Q: What does r2SCAN give for KTb3Ni8As8 in P4/mmm (remark: 4f moments left out)?
A: The magnetic moment is 0.00 μB/atom.

Q: What does r2SCAN give for rock salt magnesium sulphide?
A: The magnetic moment is 0.00 μB/atom.

Task: estimate the r2SCAN+U result for MgNiSiO4 in Imma.
Answer: heat of formation -2.59 eV per atom

Q: What does r2SCAN give for Li4Ho5Ni4Ge6 in P4/mbm?
A: The heat of formation is -0.60 eV per atom.

Q: What does r2SCAN give for Al3TaW3N8 in P63/mmc?
A: The calculated E_gap is 0.21 eV.

Q: What does r2SCAN give for Co2GaGe2 in P-3m1 (slab: large) (remark: +2.25 eV on another face)?
A: The atomic carbon adsorption energy minus CH3 adsorption energy from the r²SCAN meta-GGA is 2.73 eV.

Task: estimate the PBEsol result for Ir2BeSi in P4/mmm.
Answer: average volume per atom 11.8 A^3/atom

Q: What does r2SCAN+rVV10 give for ordered RbTe0.5S0.5 in R3m (remark: with most of the surface rearranged)?
A: The particle elongation (Gibbs–Wulff construction) is 1.

Q: What does G0W0 with the Wannier-Mott model (from r2SCAN) give for W2TeI2 in Cmcm (remark: with the binding by the Wannier-Mott model)?
A: The calculated G0W0+BSE optical gap is 1.07 eV and the G0W0-BSE energy of the first direct exciton is 1.07 eV.

Task: estimate the r2SCAN result for WMo2C2O2 in R-3m.
Answer: bulk modulus B_0 98 GPa

Task: estimate the r2SCAN result for W3Sb2O12 in P-3m1.
Answer: density 5.41 g/cm3 and atomization energy per atom 5.72 eV per atom

Q: What does r2SCAN give for the (001) face of Sc2W5B7 in Cmcm?
A: The surface energy σ is 2.86 J/m2.

Q: What does r2SCAN give for the (2-12) face of Mg8Zn3GaSe12 in P1?
A: The surface energy σ is 0.46 J/m2.

Q: What does r2SCAN give for Ni12Zn4C3 in Im-3m?
A: The largest local moment is 0.28 Bohr magnetons, the spontaneous magnetization is 0.15 T, the absolute spin polarisation at the Fermi level is 6 % and the energy by which FM order is favored over the best competing order is 8 meV per magnetic atom.

Task: estimate the r2SCAN+rVV10 result for GaTaW8Se3S15 in P3m1.
Answer: average volume per atom 20.8 A^3/atom

Task: estimate the r2SCAN result for Cr3B2 in Cmmm.
Answer: heat of formation -0.26 eV per atom

Task: estimate the r2SCAN+U result for Sr6ZnFe2WO14 in C2.
Answer: bulk modulus B_0 132 GPa

Q: What does PBEsol give for LaYO2 in R-3m?
A: The G is 43 GPa and the tensile modulus is 112 GPa.

Q: What does r2SCAN give for Ni5Mn2O8 in Immm?
A: The heat of formation is -1.45 eV per atom.

Task: estimate the r2SCAN result for LiCu2Se2 in P-421m.
Answer: density 5.44 g/cm3, E_compound − E_competing phases 11 meV per atom, atomization energy per atom 3.44 eV per atom and Fermi-level density of states 0.55 per eV per atom

Task: estimate the r2SCAN+rVV10 result for lutetium oxyselenide in I4/mmm.
Answer: heat of formation -3.34 eV per atom

Q: What does r2SCAN give for K3Cu2GeP3 in Cmcm?
A: The heat of formation is -0.44 eV per atom.

Task: estimate the r2SCAN result for RhPd5 in P-3m1.
Answer: density 11.83 g/cm3, E_compound − E_competing phases 24 meV per atom, atomization energy per atom 4.29 eV per atom and Fermi-level density of states 1.15 per eV per atom

Q: What does r2SCAN give for Sr3AgAsTe2 in P63/mmc?
A: The electronic part of the relative permittivity at the r²SCAN level is 7.83.

Q: What does r2SCAN give for dilute-limit O incorporation in TiNb5C4 in C2/m?
A: The solution energy of O on the C site is -4.33 eV, the E_sol(O_C) at the solubility limit is 0.96 eV and the misfit volume of substitutional oxygen on the carbon sublattice is -1.5 Å³.

Q: What does HSE06 give for ordered Cu2Cd0.5Zn0.5GeO4 in P1?
A: The calculated E_gap is 1.14 eV.

Task: estimate the HSE06 result for chalcopyrite zinc silicon nitride.
Answer: B (HSE06) 217 GPa, G_HSE06 128 GPa and Young's modulus calculated with HSE06 322 GPa

Q: What does r2SCAN give for LaAgO3 in Pnma?
A: The magnetic moment is 0.00 μB/atom.

Q: What does HSE06 give for MgAl2SnP4 in I-4?
A: The calculated E_gap is 2.17 eV.

Task: estimate the r2SCAN result for ThAg35 in P-6m2.
Answer: density 10.36 g/cm3, E_compound − E_competing phases 45 meV per atom, atomization energy per atom 2.92 eV per atom and Fermi-level density of states 0.33 per eV per atom

Q: What does r2SCAN give for Zr2Co5AlB2 in P4/mbm?
A: The G is 120 GPa and the tensile modulus is 300 GPa.

Task: estimate the r2SCAN result for the (100) face of Pd2AlGe in P21.
Answer: vacuum work function 4.60 eV